## ordered Ge0.125Si0.875 (space group No. 215)
r²SCAN+rVV10 results
bulk modulus: 96 GPa

## CdGaO(BO3) (space group Ccc2)
DFT-r2SCAN results
bulk modulus: 101 GPa

## HgPr2O2 (space group No. 139)
DFT-r2SCAN results
bulk modulus: 70 GPa

## tetragonal spinel Mn2ZnO4
r²SCAN+U results
bulk modulus: 157 GPa
expt.: bulk modulus = 197 GPa

## Al6Ni5 (space group No. 164)
DFT-r2SCAN results
bulk modulus: 159 GPa

## MgSO3 (space group Pnma)
DFT-r2SCAN results
bulk modulus: 95 GPa

## La3Rh7Pd2 (space group R-3m)
DFT-r2SCAN results
bulk modulus: 154 GPa

## ZrLu2N2 (space group No. 71)
DFT-r2SCAN results
bulk modulus: 150 GPa

## MgAg2SiSe3S (space group No. 8)
DFT-r2SCAN results
bulk modulus: 56 GPa

## In2Si2O7 (space group C2/m)
r²SCAN+rVV10 results
bulk modulus: 173 GPa

## Y4BiTe3 (space group R-3m)
r²SCAN+D4 results
bulk modulus: 65 GPa

## GaVMn2 (space group No. 225)
DFT-r2SCAN results
bulk modulus: 103 GPa

## Ga3RhY4 (space group No. 25)
DFT-r2SCAN results
bulk modulus: 75 GPa

## Cu2Cd3P4O16 (space group No. 1)
r²SCAN+U results
bulk modulus: 58 GPa

## Tc2MoHf (space group No. 225)
DFT-r2SCAN results
bulk modulus: 247 GPa

## Al2Rh3B2 (space group No. 65)
DFT-r2SCAN results
bulk modulus: 222 GPa

## In2BaP2 (space group No. 194)
r²SCAN+rVV10 results
bulk modulus: 55 GPa

## Ti8ON4 (space group No. 115)
DFT-r2SCAN results
bulk modulus: 213 GPa

## Ir2SnSi (space group Pmmn)
DFT-r2SCAN results
bulk modulus: 195 GPa

## In2TeO6 (space group P42/mnm)
DFT-r2SCAN results
bulk modulus: 184 GPa

## Ba2VBr6 (space group P21/c)
r²SCAN+rVV10 results
bulk modulus: 26 GPa

## In6Se3S2 (space group No. 166)
r²SCAN+rVV10 results
bulk modulus: 43 GPa

## BiOF (space group Pbcm)
DFT-r2SCAN results
bulk modulus: 61 GPa

## Sb3O3S (space group No. 148)
DFT-r2SCAN results
bulk modulus: 18 GPa

## InZn2Zr2 (space group No. 65)
DFT-r2SCAN results
bulk modulus: 110 GPa

## Zn3RuSc2 (space group No. 166)
DFT-r2SCAN results
bulk modulus: 120 GPa

## HfP (space group No. 225)
DFT-r2SCAN results
bulk modulus: 152 GPa

## SnMnTl2Se4 (space group No. 121)
DFT-r2SCAN results
bulk modulus: 28 GPa

## NiHf2Ge (space group No. 11)
DFT-r2SCAN results
bulk modulus: 153 GPa

## CaAg2Au4 (space group I4/mmm)
DFT-r2SCAN results
bulk modulus: 102 GPa

## Sn2FeLa6 (space group No. 225)
DFT-r2SCAN results
bulk modulus: 40 GPa

## Ni6TaHf (space group No. 187)
DFT-r2SCAN results
bulk modulus: 223 GPa